DFT results

crystal & space group & theory & remark & elastic constant C11 [GPa] & elastic constant C12 [GPa] & elastic constant C13 [GPa] & elastic constant C33 [GPa] & elastic constant C44 [GPa] \\
\hline
tetragonal LaPt$_2$Ga$_2$ & No. 129 & HSE06 & doubtful: the cell is unstable against strain in DFT & 143.4 & 97.78 & 120.6 & 166.6 & 51.88 \\